Computed values

- FeGaO3 in P63/mmc, (11-22) surface: r²SCAN+U specific surface energy 1.18 J/m^2
- monoclinic TlGaSe2, (001) slab: r²SCAN+rVV10 specific surface energy 0.24 J/m^2
- Fe3Ni24Ge5 in Pm-3m, (100) surface: r²SCAN specific surface energy 2.28 J/m^2
- WMn5Al2 in P4/mmm, No. 123, (111) slab: r²SCAN specific surface energy 2.01 J/m^2
- TiW2Co in Fm-3m, No. 225, (211) slab: PBEsol specific surface energy 2.73 J/m^2
- NiAs-type RhBi in P63/mmc, No. 194, (21-30) slab: r²SCAN specific surface energy 0.93 J/m^2
- MoB in I41/amd, (112) surface: r²SCAN specific surface energy 2.72 J/m^2
- Ca3SiO5 in P63mc, No. 186, (21-32) slab: r²SCAN (remark: perhaps lowered by a distortion) specific surface energy 1.38 J/m^2
- As2TeSe2 in R-3m, (10-14) surface: r²SCAN+rVV10 specific surface energy 0.29 J/m^2
- HfZn3 in P63/mmc, (0001) surface: r²SCAN specific surface energy 1.57 J/m^2
- PtBe in P213, No. 198, (221) slab: r²SCAN specific surface energy 1.93 J/m^2
- Sr3NiPd8 in P-6m2, (10-12) surface: PBEsol specific surface energy 1.35 J/m^2
- CoRhO3 in R3c, (11-20) surface, no spin: r²SCAN specific surface energy 2.15 J/m^2
- Cr2Mn3 in I4/mmm, (103) surface: r²SCAN+rVV10 specific surface energy 2.23 J/m^2
- GaSnSe2 in P3m1, (11-20) surface: r²SCAN+rVV10 specific surface energy 0.52 J/m^2
- Be5B12 in R3m, (01-12) surface: r²SCAN specific surface energy 1.70 J/m^2
- LiIn4GeBi3 in P-43m, (211) surface: r²SCAN+rVV10 specific surface energy 0.61 J/m^2
- NaFe2SbO6 in Pbcm, No. 57, (012) slab: r²SCAN+U specific surface energy 1.14 J/m^2
- ordered In0.5Ga0.5Se in R3m, No. 160, (0001) slab: r²SCAN+rVV10 specific surface energy 0.13 J/m^2
- Fe3Co4 in I4/mmm, No. 139, (110) slab: r²SCAN specific surface energy 2.69 J/m^2
- FeRhAl2 in P4/nmm, No. 129, (001) slab: r²SCAN specific surface energy 1.62 J/m^2
- ZrTc in Pm-3m, No. 221, (210) slab: r²SCAN specific surface energy 2.57 J/m^2
- BaSO4 in I-4, (112) surface: r²SCAN specific surface energy 0.39 J/m^2
- CaMnBeP2 in P-3m1, No. 164, (0001) slab: r²SCAN specific surface energy 0.76 J/m^2